[DD-PBE0 on HSE06 geometries] wurtzite AlN (P63mc), Zn on Al's site next to Zn on Al's site, charge +1, spin 3/2, about Cs symmetry, nucleus: Al with 4 N at 1.87 to 1.91 Å, 1.91 Å from the atom with the most spin, mean of 2 alike, the higher in isotropic coupling's size of 2 such: aluminum-27 nuclear quadrupole coupling eQV_zz/h = 5.41 MHz, site spin magnetisation (Voronoi-cell integration) = -0.003 electrons
[DD-PBE0 on HSE06 geometries] α-alumina, complex of a N-for-O substitution and a Ga-for-Al substitution, charge 0, spin 1/2, about C1 symmetry, nucleus: Al with 5 O at 1.84 to 2.02 Å and 1 N at 2.01 Å, 2.01 Å from the atom with the most spin: aluminum-27 nuclear quadrupole coupling eQV_zz/h = -3.53 MHz, site spin magnetisation (Voronoi-cell integration) = 0.013 electrons